Calculations on Ti3Se4Te2 (P-3m1) (keeping the Ti3S4Te2 lattice) with PBE+D3(BJ) yield a near-Fermi-level density of states (DOS, window half-width ≈ 0.2 eV) of 0.435 states/eV per atom.
With DFT-PBEsol, we obtain for Ti3IrSi4 (Pm) (ε_[001] = -2%, uniaxial) a near-Fermi-level density of states (DOS, window half-width ≈ 0.2 eV) of 0.545 states/eV per atom, an E_strained − E_unstrained of 2.341 meV/atom and a uniaxial tensile stress (negative in compression) of -2.669 GPa.
With DFT-PBEsol, we obtain for PbSnO2Se (P4/mmm) a near-Fermi-level density of states (DOS, window half-width ≈ 0.2 eV) of 0.082 states/eV per atom.
With RPBE, we obtain for Ga3NPAs (P3m1) a near-Fermi-level density of states (DOS, window half-width ≈ 0.2 eV) of 0.092 states/eV per atom.
Calculations on Be2BiBr (P3m1) with PBE+D3(BJ) yield a near-Fermi-level density of states (DOS, window half-width ≈ 0.2 eV) of 0.172 states/eV per atom.
Calculations on Hf2CoPtSi4 (Pm) with DFT (LDA) yield a near-Fermi-level density of states (DOS, window half-width ≈ 0.2 eV) of 0.419 states/eV per atom.
Calculations on B20 NiSi ((001)-plane biaxial strain: +2.4%, cell clamped out of plane) with PW91 yield a near-Fermi-level density of states (DOS, window half-width ≈ 0.2 eV) of 0.351 states/eV per atom.
Calculations on a 2D sheet of TiMo2S6 with GFN1-xTB (tight binding) yield a near-Fermi-level density of states (DOS, window half-width ≈ 0.2 eV) of 0.399 states/eV per atom.